BaYCuCoO5 (P4mm)
functional: r2SCAN+U
m_e* (DOS): 2.3 m_e
effective density of states in the conduction band at 300 K: 8.6e+19 cm^-3
energy of the next same-spin conduction band above the lowest conduction band: 0.77 eV
effective mass of holes: 0.56 m_e
hole density-of-states effective mass: 2.6 m_e
effective density of states at the valence band edge at 300 K: 1.1e+20 cm^-3

ZnAgSr2F8 (#2)
functional: r2SCAN shifted to the HSE06 gap
n(589 nm) at 44° from the b axis: 1.48
refractive index for 589 nm light polarised at an angle of 45° to the a-axis: 1.58
n(589 nm) at 46° from the b axis: 1.60

CuRb2Te2 (#12)
functional: r2SCAN+rVV10
calculated band-gap energy (incl. SOC): 0.00 eV

VCrMg14O16 (#123)
functional: r2SCAN+U
E_form: -2.88 eV per atom

Rh2NiTe4 (#12)
functional: r²SCAN
net magnetic moment μ: 0.00 μB per atom

Sn2NiFeTa2 (#122)
functional: r2SCAN + SOC
valence-band spin-splitting energy: 35 meV
conduction-electron spin splitting: 2 meV

Mo2PrTlO8 (#126)
functional: r²SCAN
occupation n_6s per Tl atom: 1.9
centre of gravity of the occupied Tl 6s states with respect to the top of the valence band: -2.39 eV
occupation n_6p per Tl atom: 0.4
centre of gravity of the occupied Tl 6p states with respect to the top of the valence band: -2.55 eV
occupation n_5d per Pr atom: 1.1
centre of gravity of the occupied Pr 5d states with respect to the top of the valence band: -2.98 eV

hexagonal antiperovskite Ba3LiN
functional: r2SCAN+rVV10
volume per atom: 40.0 Å3/atom